Simulation summary

Q: What does rigid-ion Morse (force field) give for rock-salt SrO (Fm-3m) (-3% biaxial strain in the (001) plane, other dimensions held)?
A: The strain energy per atom is 21.86 meV per atom and the half-trace of the in-plane stress tensor (compression negative) is -7.546 GPa.

Q: What does GFN1-xTB (tight binding) give for InP (-0.75% uniaxial strain parallel to [001])?
A: The strain energy per atom is 0.219 meV per atom and the uniaxial stress (+ tensile, − compressive) is -0.364 GPa.

Task: estimate the DFT (LDA) result for alpha-BeSO₄ ((001) biaxial strain, ε∥ = +2%, ε⊥ = 0).
Answer: strain energy per atom 0.706 meV per atom and half-trace of the in-plane stress tensor (compression negative) 1.109 GPa

Q: What does DFT-PBEsol give for Hf₂Ge (I4/mcm, no. 140) ((001) in-plane biaxial strain of -2.4%)?
A: The strain energy per atom is 21.63 meV per atom and the half-trace of the in-plane stress tensor (compression negative) is -7.591 GPa.

Q: What does MACE-MPA-0 (machine-learned potential) give for Pt (+3% uniaxial strain parallel to [110])?
A: The strain energy per atom is 4.384 meV per atom and the uniaxial stress (+ tensile, − compressive) is 2.541 GPa.

Task: estimate the GFN1-xTB (tight binding) result for BN (P6̄m2, no. 187) ((0001) in-plane biaxial strain of +1.5%).
Answer: strain energy per atom 13.38 meV per atom and half-trace of the in-plane stress tensor (compression negative) 14.91 GPa

Task: estimate the DFT (LDA) result for antifluorite Na₂S ((110) biaxial strain, ε∥ = +3%, ε⊥ = 0).
Answer: strain energy per atom 9.284 meV per atom and half-trace of the in-plane stress tensor (compression negative) 2.103 GPa

Q: What does MEAM (force field) give for TiN ((110) in-plane biaxial strain of +1%)?
A: The strain energy per atom is 3.536 meV per atom and the half-trace of the in-plane stress tensor (compression negative) is 5.817 GPa.

Task: estimate the GFN1-xTB (tight binding) result for Al₂PAs (P4̄m2, no. 115) ((001) in-plane biaxial strain of +3%).
Answer: strain energy per atom 10.28 meV per atom and half-trace of the in-plane stress tensor (compression negative) 2.445 GPa

Q: What does DFT-r2SCAN give for rhombohedral GeTe ((0001) in-plane biaxial strain of -1.2%)?
A: The strain energy per atom is 2.431 meV per atom and the half-trace of the in-plane stress tensor (compression negative) is -1.142 GPa.

Q: What does r²SCAN+rVV10 give for MgO ((110) in-plane biaxial strain of -1%)?
A: The strain energy per atom is 2.811 meV per atom and the half-trace of the in-plane stress tensor (compression negative) is -4.313 GPa.

Task: estimate the PET-MAD-S 1.6 (machine-learned potential) result for Mg3ZnO4 (Pm-3m) (-3% biaxial strain in the (001) plane).
Answer: strain energy per atom 19.01 meV per atom and half-trace of the in-plane stress tensor (compression negative) -11.69 GPa

Q: What does MACE-MPA-0 (machine-learned potential) give for Cd2SSe (P-4m2) (-0.8% biaxial strain in the (001) plane)?
A: The strain energy per atom is 0.402 meV per atom and the half-trace of the in-plane stress tensor (compression negative) is -0.287 GPa.

Task: estimate the CHGNet 0.3.0 (machine-learned potential) result for Ag ((001) in-plane biaxial strain of +1.5%).
Answer: strain energy per atom 1.375 meV per atom and half-trace of the in-plane stress tensor (compression negative) 0.743 GPa

Q: What does vdW-DF-C09 give for CdTi (P4/nmm, no. 129) ((001) in-plane biaxial strain of +3%) (remark: doubtful)?
A: The strain energy per atom is 13.43 meV per atom.

Q: What does revPBE give for AlAs (+0.8% uniaxial strain parallel to [001])?
A: The strain energy per atom is 0.351 meV per atom and the uniaxial stress (+ tensile, − compressive) is 0.595 GPa.

Task: estimate the PET-OMAD-S (machine-learned potential) result for GaAlSb2 (P-4m2) (-1.2% biaxial strain in the (001) plane).
Answer: strain energy per atom 1.983 meV per atom and half-trace of the in-plane stress tensor (compression negative) -0.932 GPa

Task: estimate the PW91 result for KF (Fm-3m) (+3% biaxial strain in the (001) plane, other dimensions held).
Answer: strain energy per atom 7.802 meV per atom and half-trace of the in-plane stress tensor (compression negative) 1.888 GPa

Task: estimate the DFT (LDA) result for AlGaN₂ (P4/mmm, no. 123) (-2% uniaxial strain parallel to [001]).
Answer: strain energy per atom 4.525 meV per atom and uniaxial stress (+ tensile, − compressive) -8.121 GPa

Q: What does DFT-PBE give for rock-salt PbTe (Fm-3m) (+1% biaxial strain in the (001) plane)?
A: The strain energy per atom is 2.270 meV per atom and the half-trace of the in-plane stress tensor (compression negative) is 1.027 GPa.

Task: estimate the DFT-PBEsol result for SnPb₂S₂Se (I4/mmm, no. 139) ((001) in-plane biaxial strain of +1.5%).
Answer: strain energy per atom 5.101 meV per atom and half-trace of the in-plane stress tensor (compression negative) 2.093 GPa

Q: What does SevenNet-l3i5 (machine-learned potential) give for NiAs-type CuSn ((0001) in-plane biaxial strain of +1.2%)?
A: The strain energy per atom is 1.940 meV per atom and the half-trace of the in-plane stress tensor (compression negative) is 1.320 GPa.

Q: What does PET-OMAD-S (machine-learned potential) give for In₃La (Pm3̄m, no. 221) (+4.5% uniaxial strain parallel to [110])?
A: The strain energy per atom is 9.381 meV per atom and the uniaxial stress (+ tensile, − compressive) is 2.255 GPa.

Task: estimate the PW91 result for HfSiC₂ (P4̄m2, no. 115) ((001) in-plane biaxial strain of -0.75%).
Answer: strain energy per atom 1.294 meV per atom and half-trace of the in-plane stress tensor (compression negative) -2.070 GPa